Relaxed structures from a DFT study of the reaction Bi (second layer) + Ge (top layer) → Bi (top layer) + Ge (second layer) (direct exchange between the top two layers; the two bonded atoms swap places directly, with no adatom or vacancy to help) on clean Ge(001)-2×1

They can include metastable forms and reference structures, such as a clean host or a free molecule. Learned potentials proposed many of the starting structures, and made any amorphous part.

A slab (BiGe111H32, net moment 1 μB), relaxed in r2SCAN+rVV10 with the first 64 atoms held:
144
Lattice="16.001 0 0 0 16.001 0 0 0 22.5" pbc="T T F"
H 2 0.829 6
H 6 0.829 6
H 10.001 0.829 6
H 14.001 0.829 6
H 2 3.171 6
H 6 3.171 6
H 10.001 3.171 6
H 14.001 3.171 6
H 2 4.829 6
H 6 4.829 6
H 10.001 4.829 6
H 14.001 4.829 6
H 2 7.171 6
H 6 7.171 6
H 10.001 7.171 6
H 14.001 7.171 6
H 2 8.83 6
H 6 8.83 6
H 10.001 8.83 6
H 14.001 8.83 6
H 2 11.172 6
H 6 11.172 6
H 10.001 11.172 6
H 14.001 11.172 6
H 2 12.83 6
H 6 12.83 6
H 10.001 12.83 6
H 14.001 12.83 6
H 2 15.172 6
H 6 15.172 6
H 10.001 15.172 6
H 14.001 15.172 6
Ge 2 2 7
Ge 6 2 7
Ge 10.001 2 7
Ge 14.001 2 7
Ge 2 6 7
Ge 6 6 7
Ge 10.001 6 7
Ge 14.001 6 7
Ge 2 10.001 7
Ge 6 10.001 7
Ge 10.001 10.001 7
Ge 14.001 10.001 7
Ge 2 14.001 7
Ge 6 14.001 7
Ge 10.001 14.001 7
Ge 14.001 14.001 7
Ge 0 2 8.414
Ge 4 2 8.414
Ge 8.001 2 8.414
Ge 12.001 2 8.414
Ge 0 6 8.414
Ge 4 6 8.414
Ge 8.001 6 8.414
Ge 12.001 6 8.414
Ge 0 10.001 8.414
Ge 4 10.001 8.414
Ge 8.001 10.001 8.414
Ge 12.001 10.001 8.414
Ge 0 14.001 8.414
Ge 4 14.001 8.414
Ge 8.001 14.001 8.414
Ge 12.001 14.001 8.414
Ge 4.018 0 9.827
Ge 7.941 0.001 9.824
Ge 12.019 0 9.82
Ge 15.944 -0.001 9.82
Ge 4.04 3.994 9.814
Ge 7.986 4.001 9.821
Ge 12.043 4.001 9.835
Ge 15.969 4 9.822
Ge 4.008 8.006 9.818
Ge 7.957 7.998 9.83
Ge 12.02 8.002 9.822
Ge 15.935 8.002 9.822
Ge 4.075 11.999 9.828
Ge 7.999 12.002 9.827
Ge 12.059 12.001 9.829
Ge 15.994 12.002 9.824
Ge 2.012 3.996 11.14
Ge 1.965 8.006 11.141
Ge 2.042 12 11.144
Ge 1.971 15.998 11.145
Ge 9.975 15.997 11.138
Ge 10.009 4.002 11.176
Ge 9.991 8.014 11.161
Ge 10.033 11.993 11.166
Ge 6.015 3.959 11.299
Ge 14.016 4.009 11.338
Ge 5.971 8.037 11.312
Ge 13.974 8.003 11.333
Ge 6.046 11.992 11.336
Ge 14.037 11.999 11.323
Ge 5.977 15.993 11.334
Ge 13.979 15.995 11.32
Ge 2.001 1.999 12.532
Ge 10.016 1.986 12.538
Ge 1.955 5.999 12.517
Ge 10.098 6.019 12.539
Ge 2.019 10.001 12.538
Ge 2.01 13.999 12.536
Ge 10.01 14.009 12.535
Ge 10.058 9.997 12.559
Ge 5.824 5.987 12.676
Ge 5.999 1.99 12.806
Ge 14.016 1.992 12.775
Ge 13.985 6.008 12.807
Ge 6.047 10.003 12.827
Ge 14.013 10.007 12.789
Ge 6.016 13.994 12.796
Ge 14.013 13.999 12.781
Ge 8.1 1.775 14.131
Ge 0.089 1.864 14.128
Ge 3.906 2.133 14.134
Ge 11.942 2.097 14.121
Ge 3.84 5.872 14.119
Ge 0.07 6.135 14.131
Ge 0.098 9.872 14.123
Ge 3.937 10.139 14.134
Ge 11.944 10.093 14.126
Ge 3.926 13.872 14.131
Ge 11.933 13.868 14.121
Ge 0.094 14.125 14.126
Ge 8.103 14.128 14.134
Ge 11.915 5.947 14.17
Ge 8.16 9.891 14.162
Bi 8.017 6.154 14.326
Ge 0.974 3.999 14.912
Ge 3.006 8.023 14.917
Ge 0.998 11.998 14.915
Ge 9.055 12.027 14.88
Ge 3.016 15.997 14.916
Ge 11.029 15.979 14.931
Ge 9.149 3.786 14.995
Ge 11.254 8.049 15.277
Ge 3.364 4.002 15.749
Ge 11.517 3.985 15.73
Ge 0.62 8.005 15.744
Ge 3.388 12.006 15.747
Ge 11.423 11.992 15.71
Ge 0.626 15.994 15.742
Ge 8.636 15.954 15.773
Ge 8.822 8.259 16.007

A slab (BiGe111H32, net moment 1 μB), relaxed in r2SCAN+rVV10 with the first 64 atoms held:
144
Lattice="16.001 0 0 0 16.001 0 0 0 22.5" pbc="T T F"
H 2 0.829 6
H 6 0.829 6
H 10.001 0.829 6
H 14.001 0.829 6
H 2 3.171 6
H 6 3.171 6
H 10.001 3.171 6
H 14.001 3.171 6
H 2 4.829 6
H 6 4.829 6
H 10.001 4.829 6
H 14.001 4.829 6
H 2 7.171 6
H 6 7.171 6
H 10.001 7.171 6
H 14.001 7.171 6
H 2 8.83 6
H 6 8.83 6
H 10.001 8.83 6
H 14.001 8.83 6
H 2 11.172 6
H 6 11.172 6
H 10.001 11.172 6
H 14.001 11.172 6
H 2 12.83 6
H 6 12.83 6
H 10.001 12.83 6
H 14.001 12.83 6
H 2 15.172 6
H 6 15.172 6
H 10.001 15.172 6
H 14.001 15.172 6
Ge 2 2 7
Ge 6 2 7
Ge 10.001 2 7
Ge 14.001 2 7
Ge 2 6 7
Ge 6 6 7
Ge 10.001 6 7
Ge 14.001 6 7
Ge 2 10.001 7
Ge 6 10.001 7
Ge 10.001 10.001 7
Ge 14.001 10.001 7
Ge 2 14.001 7
Ge 6 14.001 7
Ge 10.001 14.001 7
Ge 14.001 14.001 7
Ge 0 2 8.414
Ge 4 2 8.414
Ge 8.001 2 8.414
Ge 12.001 2 8.414
Ge 0 6 8.414
Ge 4 6 8.414
Ge 8.001 6 8.414
Ge 12.001 6 8.414
Ge 0 10.001 8.414
Ge 4 10.001 8.414
Ge 8.001 10.001 8.414
Ge 12.001 10.001 8.414
Ge 0 14.001 8.414
Ge 4 14.001 8.414
Ge 8.001 14.001 8.414
Ge 12.001 14.001 8.414
Ge 4.063 0 9.821
Ge 7.988 0 9.824
Ge 12.065 0 9.822
Ge 15.987 0 9.826
Ge 4.016 3.999 9.823
Ge 7.944 4.001 9.827
Ge 12.01 3.999 9.824
Ge 15.942 3.999 9.821
Ge 4.068 8 9.826
Ge 7.98 8.001 9.824
Ge 12.052 8 9.822
Ge 15.99 8.001 9.824
Ge 4.016 12.001 9.823
Ge 7.944 12 9.827
Ge 12.011 12.002 9.824
Ge 15.941 12.002 9.821
Ge 2.033 0.001 11.143
Ge 10.035 0.001 11.143
Ge 1.97 3.999 11.143
Ge 2.034 8.001 11.145
Ge 10.023 8.002 11.146
Ge 1.97 12.001 11.142
Ge 9.976 4.011 11.159
Ge 9.976 11.99 11.158
Ge 6.028 0 11.326
Ge 14.029 0 11.331
Ge 5.972 4.003 11.328
Ge 13.972 3.991 11.319
Ge 6.029 8.001 11.341
Ge 14.022 8.001 11.318
Ge 5.972 11.999 11.328
Ge 13.971 12.011 11.319
Ge 1.999 2 12.534
Ge 9.997 1.999 12.535
Ge 2 5.999 12.532
Ge 9.956 6.018 12.54
Ge 2 10.002 12.534
Ge 9.956 9.985 12.541
Ge 1.998 14.001 12.531
Ge 9.997 14.003 12.531
Ge 5.995 1.999 12.783
Ge 13.997 2 12.792
Ge 6.009 5.992 12.8
Ge 14.018 5.996 12.769
Ge 6.009 10.01 12.798
Ge 14.016 10.005 12.768
Ge 5.995 14.002 12.785
Ge 13.997 14.001 12.794
Ge 3.913 1.872 14.127
Ge 11.91 1.855 14.132
Ge 0.084 2.128 14.127
Ge 8.078 2.115 14.124
Ge 0.089 5.866 14.129
Ge 8.1 5.89 14.12
Ge 11.915 6.034 14.082
Ge 3.915 6.128 14.123
Ge 3.917 9.874 14.124
Ge 11.915 9.966 14.084
Ge 0.088 10.132 14.13
Ge 8.099 10.11 14.121
Ge 0.086 13.87 14.126
Ge 8.08 13.884 14.121
Ge 3.911 14.131 14.126
Ge 11.908 14.145 14.131
Ge 0.986 -0.001 14.913
Ge 8.984 -0.001 14.911
Ge 3.014 4.001 14.914
Ge 10.953 3.952 14.919
Ge 0.985 7.999 14.914
Ge 3.014 12 14.914
Ge 10.952 12.048 14.92
Ge 11.252 8 15.412
Ge 3.375 0 15.74
Ge 0.621 3.995 15.744
Ge 8.574 3.996 15.712
Ge 3.378 8.001 15.735
Ge 0.621 12.003 15.743
Ge 8.572 12.004 15.713
Ge 11.375 -0.001 15.751
Bi 8.47 8 15.84

A slab (BiGe111H32, net moment 1 μB), relaxed in r2SCAN+rVV10 with the first 64 atoms held:
144
Lattice="16.001 0 0 0 16.001 0 0 0 22.5" pbc="T T F"
H 2 0.829 6
H 6 0.829 6
H 10.001 0.829 6
H 14.001 0.829 6
H 2 3.171 6
H 6 3.171 6
H 10.001 3.171 6
H 14.001 3.171 6
H 2 4.829 6
H 6 4.829 6
H 10.001 4.829 6
H 14.001 4.829 6
H 2 7.171 6
H 6 7.171 6
H 10.001 7.171 6
H 14.001 7.171 6
H 2 8.83 6
H 6 8.83 6
H 10.001 8.83 6
H 14.001 8.83 6
H 2 11.172 6
H 6 11.172 6
H 10.001 11.172 6
H 14.001 11.172 6
H 2 12.83 6
H 6 12.83 6
H 10.001 12.83 6
H 14.001 12.83 6
H 2 15.172 6
H 6 15.172 6
H 10.001 15.172 6
H 14.001 15.172 6
Ge 2 2 7
Ge 6 2 7
Ge 10.001 2 7
Ge 14.001 2 7
Ge 2 6 7
Ge 6 6 7
Ge 10.001 6 7
Ge 14.001 6 7
Ge 2 10.001 7
Ge 6 10.001 7
Ge 10.001 10.001 7
Ge 14.001 10.001 7
Ge 2 14.001 7
Ge 6 14.001 7
Ge 10.001 14.001 7
Ge 14.001 14.001 7
Ge 0 2 8.414
Ge 4 2 8.414
Ge 8.001 2 8.414
Ge 12.001 2 8.414
Ge 0 6 8.414
Ge 4 6 8.414
Ge 8.001 6 8.414
Ge 12.001 6 8.414
Ge 0 10.001 8.414
Ge 4 10.001 8.414
Ge 8.001 10.001 8.414
Ge 12.001 10.001 8.414
Ge 0 14.001 8.414
Ge 4 14.001 8.414
Ge 8.001 14.001 8.414
Ge 12.001 14.001 8.414
Ge 7.992 -0.001 9.824
Ge 12.056 -0.001 9.829
Ge 15.985 0 9.824
Ge 4.019 4 9.826
Ge 7.954 4 9.824
Ge 12.026 4 9.82
Ge 15.938 4 9.825
Ge 4.06 8.003 9.82
Ge 7.992 8.002 9.824
Ge 12.055 8.001 9.829
Ge 15.985 8.001 9.824
Ge 4.012 12 9.824
Ge 7.935 12.001 9.822
Ge 12.011 12 9.825
Ge 15.935 12.001 9.822
Ge 4.061 15.999 9.82
Ge 2.031 0 11.142
Ge 1.971 3.999 11.143
Ge 9.989 4 11.141
Ge 2.032 8 11.142
Ge 1.966 12 11.143
Ge 9.963 12 11.144
Ge 10.026 0.013 11.162
Ge 10.026 7.991 11.163
Ge 14.029 0.002 11.328
Ge 5.984 4 11.324
Ge 13.976 4 11.336
Ge 6.03 8.008 11.317
Ge 14.028 7.998 11.328
Ge 5.969 12.001 11.329
Ge 13.97 12.001 11.328
Ge 6.03 15.993 11.318
Ge 2.003 1.999 12.534
Ge 10.045 2.023 12.539
Ge 2.004 6 12.532
Ge 10.045 5.979 12.535
Ge 2.001 10 12.533
Ge 10.002 10.003 12.539
Ge 2.001 14.001 12.53
Ge 10.003 14 12.534
Ge 5.989 1.991 12.772
Ge 13.998 1.994 12.794
Ge 5.99 6.01 12.773
Ge 13.998 6.006 12.796
Ge 6.002 10.002 12.789
Ge 14.004 10 12.786
Ge 6.001 13.999 12.791
Ge 14.004 14.001 12.787
Ge 3.916 1.87 14.129
Ge 11.91 1.907 14.125
Ge 8.099 2.013 14.066
Ge 0.087 2.13 14.124
Ge 0.089 5.869 14.123
Ge 8.101 5.988 14.063
Ge 3.916 6.134 14.129
Ge 11.91 6.094 14.125
Ge 3.915 9.874 14.126
Ge 11.921 9.878 14.129
Ge 0.088 10.129 14.127
Ge 8.083 10.161 14.137
Ge 8.085 13.839 14.134
Ge 0.089 13.871 14.126
Ge 3.913 14.132 14.125
Ge 11.919 14.124 14.126
Ge 0.988 0.001 14.912
Ge 3.019 4.002 14.912
Ge 0.989 7.998 14.911
Ge 9.041 8.071 14.903
Ge 3.013 12.002 14.912
Ge 11.018 12.001 14.924
Ge 9.042 15.929 14.901
Ge 11.428 4.001 15.327
Ge 3.379 -0.001 15.742
Ge 11.414 0.009 15.718
Ge 0.628 4 15.738
Ge 3.38 8.005 15.742
Ge 11.413 7.991 15.719
Ge 0.624 12 15.74
Ge 8.624 12.001 15.759
Bi 8.674 4.001 15.874

A slab (BiGe111H32, net moment 1 μB), relaxed in r2SCAN+rVV10 with the first 64 atoms held:
144
Lattice="16.001 0 0 0 16.001 0 0 0 22.5" pbc="T T F"
H 2 0.829 6
H 6 0.829 6
H 10.001 0.829 6
H 14.001 0.829 6
H 2 3.171 6
H 6 3.171 6
H 10.001 3.171 6
H 14.001 3.171 6
H 2 4.829 6
H 6 4.829 6
H 10.001 4.829 6
H 14.001 4.829 6
H 2 7.171 6
H 6 7.171 6
H 10.001 7.171 6
H 14.001 7.171 6
H 2 8.83 6
H 6 8.83 6
H 10.001 8.83 6
H 14.001 8.83 6
H 2 11.172 6
H 6 11.172 6
H 10.001 11.172 6
H 14.001 11.172 6
H 2 12.83 6
H 6 12.83 6
H 10.001 12.83 6
H 14.001 12.83 6
H 2 15.172 6
H 6 15.172 6
H 10.001 15.172 6
H 14.001 15.172 6
Ge 2 2 7
Ge 6 2 7
Ge 10.001 2 7
Ge 14.001 2 7
Ge 2 6 7
Ge 6 6 7
Ge 10.001 6 7
Ge 14.001 6 7
Ge 2 10.001 7
Ge 6 10.001 7
Ge 10.001 10.001 7
Ge 14.001 10.001 7
Ge 2 14.001 7
Ge 6 14.001 7
Ge 10.001 14.001 7
Ge 14.001 14.001 7
Ge 0 2 8.414
Ge 4 2 8.414
Ge 8.001 2 8.414
Ge 12.001 2 8.414
Ge 0 6 8.414
Ge 4 6 8.414
Ge 8.001 6 8.414
Ge 12.001 6 8.414
Ge 0 10.001 8.414
Ge 4 10.001 8.414
Ge 8.001 10.001 8.414
Ge 12.001 10.001 8.414
Ge 0 14.001 8.414
Ge 4 14.001 8.414
Ge 8.001 14.001 8.414
Ge 12.001 14.001 8.414
Ge 4.075 0.002 9.828
Ge 7.997 -0.001 9.827
Ge 12.059 0 9.828
Ge 15.994 0 9.824
Ge 4.008 3.995 9.819
Ge 7.957 4.003 9.83
Ge 12.02 3.998 9.821
Ge 15.934 4 9.822
Ge 4.04 8.006 9.814
Ge 7.986 8.001 9.822
Ge 12.045 7.999 9.833
Ge 15.971 8.001 9.822
Ge 4.018 12 9.828
Ge 7.941 12 9.824
Ge 12.019 12 9.819
Ge 15.944 12.002 9.819
Ge 2.042 0 11.144
Ge 1.965 3.993 11.141
Ge 2.013 8.003 11.141
Ge 1.971 12.001 11.145
Ge 9.976 12.003 11.138
Ge 10.032 0.008 11.163
Ge 9.99 3.982 11.159
Ge 10.01 7.998 11.173
Ge 6.046 0.009 11.337
Ge 14.037 0.002 11.323
Ge 5.971 3.964 11.313
Ge 13.973 3.997 11.334
Ge 6.014 8.04 11.301
Ge 14.017 7.991 11.337
Ge 5.977 12.008 11.336
Ge 13.979 12.007 11.319
Ge 2.015 1.999 12.54
Ge 1.954 5.999 12.517
Ge 10.105 5.98 12.531
Ge 2.002 10 12.535
Ge 10.019 10.012 12.54
Ge 2.01 14.001 12.535
Ge 10.01 13.992 12.53
Ge 10.057 1.999 12.562
Ge 5.823 6.014 12.683
Ge 6.045 1.998 12.828
Ge 14.007 1.993 12.789
Ge 13.984 5.993 12.809
Ge 6 10.01 12.806
Ge 14.018 10.009 12.771
Ge 6.016 14.009 12.798
Ge 14.012 14.003 12.781
Ge 3.934 1.867 14.135
Ge 11.939 1.915 14.129
Ge 0.091 2.127 14.123
Ge 0.069 5.863 14.131
Ge 3.837 6.132 14.124
Ge 3.908 9.874 14.135
Ge 11.947 9.908 14.121
Ge 0.088 10.134 14.128
Ge 8.1 10.226 14.133
Ge 0.094 13.874 14.124
Ge 8.107 13.879 14.131
Ge 3.925 14.134 14.131
Ge 11.931 14.14 14.118
Ge 8.157 2.115 14.165
Ge 11.915 6.056 14.173
Bi 8.027 5.845 14.319
Ge 0.994 0.002 14.914
Ge 2.995 3.981 14.918
Ge 0.97 7.999 14.915
Ge 3.016 12.009 14.918
Ge 11.03 12.027 14.924
Ge 9.057 15.981 14.882
Ge 9.155 8.214 14.991
Ge 11.263 3.958 15.3
Ge 3.383 -0.001 15.747
Ge 11.424 0.014 15.712
Ge 0.61 3.993 15.746
Ge 3.362 8.005 15.75
Ge 11.523 8.02 15.731
Ge 0.625 12.005 15.741
Ge 8.639 12.052 15.77
Ge 8.817 3.744 16.011
